First-principles data

1. Ba2Ti3Sb4 in Ibam: r2SCAN net spin moment 0.4 Bohr magnetons per atom
2. orthorhombic Fe4La2Ge3Si in Amm2: r2SCAN net spin moment 1.1 Bohr magnetons per atom
3. tetragonal NbF4 in I4/mmm: r2SCAN+rVV10 net spin moment 0.0 Bohr magnetons per atom
4. monoclinic Bi5Ru3 in P21/m: r2SCAN+rVV10 net spin moment 0.0 Bohr magnetons per atom